First-principles data

Within r²SCAN+rVV10, the monoclinic polymorph of ZrO2 (P21/c) with 12.5% overall cation-site Si occupancy built up by filling adjacent cation layers in turn parallel to the bc plane of the polar phase (stress-free, Zr28Si4O64 cell) is found to have a mean Si charge state from Bader partitioning, positive for electron loss of 3.30 e, a mean Zr charge state from Bader partitioning, positive for electron loss of 2.68 e and a mean O charge state from Bader partitioning, positive for electron loss of -1.38 e.

Within r²SCAN+rVV10, monoclinic ZrO2, space group P21/c, with Si on 6.25% and Ti on 6.25% of cation sites (stress-free, one quasi-random Zr28Si2Ti2O64 cell) (remark: the monoclinic phase is strongly distorted) is found to have a mean Si charge state from Bader partitioning, positive for electron loss of 3.30 e, a mean Zr charge state from Bader partitioning, positive for electron loss of 2.68 e, a mean Ti charge state from Bader partitioning, positive for electron loss of 2.35 e and a mean O charge state from Bader partitioning, positive for electron loss of -1.35 e.

monoclinic (P21/c) HfO2 with Si on 6.25% of the cation sites and Ce on 6.25% of the cation sites (stress-free, one quasi-random Hf28Si2Ce2O64 cell) was studied in r²SCAN+rVV10, where its mean Si charge state from Bader partitioning, positive for electron loss equals 3.29 e, its mean Hf charge state from Bader partitioning, positive for electron loss equals 2.72 e, its mean Ce charge state from Bader partitioning, positive for electron loss equals 2.42 e and its mean O charge state from Bader partitioning, positive for electron loss equals -1.37 e.

tetragonal (P42/nmc) ZrO2 doped with 6.25 at.% Si (cation basis) (clamped to the polar phase's (111) plane at -1% biaxial strain, in its own lowest orientation, one quasi-random Zr30Si2O64 cell) was studied in r²SCAN+rVV10, where its mean Si charge state from Bader partitioning, positive for electron loss equals 3.31 e, its mean Zr charge state from Bader partitioning, positive for electron loss equals 2.69 e and its mean O charge state from Bader partitioning, positive for electron loss equals -1.37 e.